DFT results

PBEsol run on TiO₂ in its rutile form, (100) film at +2% biaxial strain, space group Pnn2, the ideal rutile cell's axes, single domain at 0 K and fixed strain (remark: the same calculation in r2SCAN+rVV10 missed its lab check; functionals disagree on how polar it is; the cell is polar, so this may be a frozen ferroelectric's response; undoped rutile TiO2 comes out much too soft) finished: out-of-plane ε_r between E = −1 and +1 MV/cm = 172, change in out-of-plane polarization from 0 to 1 MV/cm = 15.13 μC cm⁻², out-of-plane energy storage density at 1 MV/cm = 8.21 J/cm³
LDA run on Lu-doped rutile TiO₂ with 2 Lu replacing Ti and 1 O vacancy per 12 formula units, lowest arrangement found, stress-free, space group Pm, the ideal rutile cell's axes a ≤ b, single domain at 0 K and fixed strain (remark: the same calculation in r2SCAN+rVV10 missed its lab check; the rutile cell can't hold a distortion that may lower it; the field probably drives it into or near another form; the cell is polar, so this may be a frozen ferroelectric's response; undoped rutile TiO2 comes out much too soft) finished: relative permittivity ε_r in the c direction from the D–E chord between ±1 MV/cm = 148, induced polarization at 1 MV/cm in the stiffer direction along the c axis = 5.05 μC cm⁻², energy storage density at 1 MV/cm in the stiffer direction along the c axis = 2.42 J/cm³, induced polarization P_ind at E = 1 MV/cm (along c, softer polarity) = 20.91 μC cm⁻², electrostatic energy density stored under a field of 1 MV/cm applied in the softer sense of the c axis = 11.77 J/cm³